First-principles data

1. PtAs<sub>2</sub>(100)/RuSe<sub>2</sub>(100) interface: r2SCAN+rVV10 W<sub>sep</sub> 2.71 J m⁻², shortest nearest-neighbour distance across the interface 2.45 Å, interface dipole Δ 0.596 eV
2. OsAl<sub>2</sub>(001)/ZnO(10-10) interface: r2SCAN+rVV10 W<sub>sep</sub> 2.32 J m⁻², shortest nearest-neighbour distance across the interface 1.83 Å, interface dipole Δ -1.12 eV
3. CaMnO<sub>3</sub>(001)/NaN<sub>3</sub>(01-12) interface: r2SCAN+rVV10 W<sub>sep</sub> 0.833 J m⁻², shortest nearest-neighbour distance across the interface 2.25 Å, interface dipole Δ 0.931 eV
4. Nb<sub>5</sub>Te<sub>4</sub>(100)/Ca<sub>4</sub>Bi<sub>2</sub>O(001) interface: r2SCAN+rVV10 (remark: this method failed a lab check: work of separation) W<sub>sep</sub> 0.234 J m⁻²
5. rhombohedral Al<sub>2</sub>O<sub>3</sub>(0001)/Ba<sub>3</sub>As<sub>2</sub>O<sub>8</sub>(0001) interface: r2SCAN+rVV10 W<sub>sep</sub> 1.48 J m⁻², shortest nearest-neighbour distance across the interface 1.85 Å, interface dipole Δ 2.72 eV
6. Ni<sub>3</sub>Si(100)/Y<sub>2</sub>Si<sub>2</sub>O<sub>7</sub>(110) interface: r2SCAN+rVV10 (remark: this method failed a lab check: work of separation) W<sub>sep</sub> 1.38 J m⁻²
7. ZrSe<sub>2</sub>(0001)/Mg<sub>2</sub>Si(111) interface: r2SCAN+rVV10 W<sub>sep</sub> 0.635 J m⁻², shortest nearest-neighbour distance across the interface 2.75 Å, interface dipole Δ 1.89 eV
8. Fm-3m Ca(111) on Fm-3m K2Te(111): r2SCAN+rVV10 (remark: this method failed a lab check: work of separation) W<sub>sep</sub> 0.227 J m⁻²